Calculated properties

Compound & System & Functional & Remark & Result \\
\hline
α-cristobalite SiO2(101) surface with 2.4 OSi(CH3)3 and 2.4 OH groups per nm² & C atom (bonded to 3 H and Al) of intact adsorbed AlMeCl2, coverage 0.61 per nm² & r²SCAN ΔSCF on r²SCAN+rVV10 geometries & not checked against measurements; one of several forms of this termination & core-level C 1s binding-energy shift (relative to C bonded to 3 H and Al in gaseous AlMeCl2) -2.05 eV; initial-state part of the C 1s shift (relative to C bonded to 3 H and Al in gaseous AlMeCl2) -1.19 eV; final-state (screening) part of the C 1s shift (relative to C bonded to 3 H and Al in gaseous AlMeCl2) -0.86 eV \\
clean a-HfO2 slab & C atom (bonded to 3 H and C) of intact adsorbed EtOH, coverage 0.84 per nm² & r²SCAN ΔSCF on r²SCAN+rVV10 geometries & not checked against measurements; one small patch, and a learned potential made the glass; at best metastable, as a reacted form is lower & C 1s binding energy shift referenced to gas-phase ethanol (C bonded to 3 H and C) -0.14 eV; initial-state part of the C 1s shift (relative to C bonded to 3 H and C in gaseous EtOH) 1.16 eV; final-state (screening) part of the C 1s shift (relative to C bonded to 3 H and C in gaseous EtOH) -1.30 eV \\
α-Al2O3 (0001) (hydroxylated, bridging OH: 15.3 nm⁻²) & C atom (in a molecule with no bond to the surface; bonded to H, 2 C and Ru; one of 10 alike) of intact adsorbed RuCp2, coverage 0.73 per nm² & PBEsol ΔSCF on r²SCAN+rVV10 geometries & not checked against measurements & core-level C 1s binding-energy shift (relative to C bonded to H, 2 C and Ru in gaseous RuCp2) -0.90 eV \\